[DFT (r2SCAN)] Cd4Zr3ScBi4 (#121): ρ_calc = 8.711 g/cm3, mean nearest-neighbour (NN) spacing = 3.040 Å, a = 6.509 Å, c-axis length = 14.44 Å, average distance from Sc to its 12 nearest neighbors = 3.164 Å, average distance from Zr to its 12 nearest neighbors = 3.165 Å
[DFT (r2SCAN)] ZnCdHg3S2Te3 (#6): volume = 30.0 Å3/atom
[r2SCAN+SOC] VW2GeSi5 (#107), neutral Ge-on-Si antisite defect (site 3 of 5), 36 atoms per supercell, pure elements as reference (remark: doubtful: it includes the strain energy of another functional's geometry): E_form = 0.81 eV
[DFT (LDA)] HfTiSnS6 (#146), free-standing 2D crystal, 2 monolayers: directional harmonic mean hole mass ⟨1/mh*⟩⁻¹ = 0.249 m0
[mBEEF] Si11C (Pmm2), As substituting for Si (site 5 of 7), 1 in 44 (remark: doubtful: it includes the strain energy of another functional's geometry): substitutional energy = 0.01 eV
[hybrid DFT (HSE06)] YGaGe (#156), (11-20)-oriented surface, 10.3 Å thick (remark: doubtful: the cell's symmetry or starting geometry may have kept it from a lower structure): near-Fermi-level density of states (DOS, window half-width ≈ 0.2 eV) = 0.314 states/eV per atom
[DFT (r2SCAN)] TlCrC2O6 (R-3), neutral O vacancy, 30-atom cell, from the pure elements: E_form = 4.50 eV
[DFT (r2SCAN)] HfMoAs (#157), neutral H at an interstitial site, 27-atom supercell: near-Fermi-level density of states (DOS, window half-width ≈ 0.4 eV) = 0.323 states/eV per atom
[hybrid DFT (HSE06)] CoAg3Zn4 (#123), (110)-oriented surface, 8.0 Å thick: near-Fermi-level density of states (DOS, window half-width ≈ 0.2 eV) = 0.297 states/eV per atom, largest atomic spin magnetic moment = 1.907 μB
[DFT (r2SCAN)] V2IrTe6 (#12), (010)-oriented surface, 7.9 Å thick: net spin moment = 0.36 μB/atom
[DFT (PBEsol)] Mg5ZnGa2 (P63/mmc), Li substituting for Mg (4-fold site), 1 in 30 (remark: doubtful): substitutional energy = -0.18 eV
[DFT (r2SCAN)] Ca2IrGaO6 (#12), Al substituting for Ga, 1/4 substitution: a = 9.335 Å, unit-cell parameter b = 5.383 Å, c-axis length = 5.446 Å, average distance from the impurity site to the 6 nearest atoms = 1.911 Å, atomic volume change ΔΩ/Ω0 = -1.038 %
[AM05] A15 V3Pd (Pm-3n): near-Fermi-level density of states (DOS, window half-width ≈ 0.4 eV) = 1.369 states/eV per atom
[r2SCAN+SOC] SnGe5 (#11), Ga substituting for Sn, 1/8 substitution: near-Fermi-level density of states (DOS, window half-width ≈ 0.4 eV) = 0.105 states/eV per atom
[DFT (PBEsol)] Sc3SiSe2 (Immm), (001) surface, 11.5 Å film: near-Fermi-level density of states (DOS, window half-width ≈ 0.2 eV) = 0.402 states/eV per atom
[DFT (PBEsol)] MnP-type platinum monosilicide, Bi substituting for Pt, 1/16 substitution: substitutional energy = 5.14 eV
[hybrid DFT (HSE06)] LiH2N, free-standing 2D crystal: theoretical widest gap in the density of states around EF = 4.138 eV, theoretical E_gap (HOMO-LUMO) = 4.138 eV
[DFT (r2SCAN)] L12 trinickel silicide, As substituting for Ni, 1/24 substitution: substitutional energy = 1.91 eV
[rVV10] GeBi4Te7 (#164), Ni substituting for Bi (site 2 of 2), 1/12 substitution (remark: doubtful: the moment doesn't fit the electron count, so bands are partly filled on this k-mesh): net spin magnetisation per cell = 1.113 μB, largest atomic spin magnetic moment = 0.563 μB
[hybrid DFT (HSE06)] SrCa2Zn2 (#127), Cd substituting for Ca, x_Cd = 25%: near-Fermi-level density of states (DOS, window half-width ≈ 0.4 eV) = 0.592 states/eV per atom
[HISS] IrRh2NiAl4 (#166), (10-10)-oriented surface, 4.8 Å thick: electron work function = 4.72 eV
[r2SCAN+D3(BJ)-ATM] thenardite-type cadmium orthosilicate, (001)-oriented surface, 8.9 Å thick (remark: doubtful: it includes the strain energy of another functional's geometry): surface energy σ = 1.11 J m⁻²
[hybrid DFT (HSE06)] Pd9Au2Zn (#123), Li substituting for Pd (site 1 of 4), 1/18 substitution: near-Fermi-level density of states (DOS, window half-width ≈ 0.4 eV) = 0.638 states/eV per atom
[MACE-MPA-0 (machine-learned potential)] lead zirconium oxide (#14): ΔHf = -2.59 eV per atom